{"compound": "orthorhombic CdZnGeO4", "space_group": "I212121", "system": "neutral Ge interstitial (Ge(i)), supercell size: 28 atoms", "method": "DD-RSH-CAM", "calculated widest gap near the Fermi level [eV]": 2.345, "calculated gap between filled and empty levels [eV]": 2.345}
{"compound": "triclinic Si8Ge3Sn5", "space_group": "P1", "system": "Pb on the Sn site (Pb(Sn)) (next to 1 Ge and 3 Si), substitution level 1/10", "method": "B3LYP", "calculated widest gap near the Fermi level [eV]": 0.769, "calculated gap between filled and empty levels [eV]": 0.769}
{"compound": "monoclinic Sn4Ge4SSe7", "space_group": "Pm", "system": "neutral Se vacancy (V(Se)) (site 4 of 5), supercell size: 32 atoms", "method": "r2SCAN0", "calculated widest gap near the Fermi level [eV]": 1.456, "calculated gap between filled and empty levels [eV]": 1.456}
{"compound": "zircon-type gadolinium orthovanadate", "system": "H on the O site (H(O)), substitution level 1/24", "method": "HSE06", "calculated widest gap near the Fermi level [eV]": 2.593, "calculated gap between filled and empty levels [eV]": 1.638, "net spin moment of the cell [μB]": 43, "largest spin moment on one atom [μB]": 6.942}